Computed values

With rev-vdW-DF2//r2SCAN+rVV10, we obtain for NF3 on GaN(0001) terminated by a 3:1 mix of OH and H2O on the top Ga atoms (coverage 0.95 per nm², reacted: split into NOF (with O from the surface, unbound) and 2 × F (on Ga), 2 F-N bonds opened) (remark: not checked against measurements; the slab has an unscreened polarization field; the surface is metastable, as it has a lower form; other products may be lower) a reactive adsorption energy relative to the gas-phase molecule (negative = exothermic) of -3.92 eV.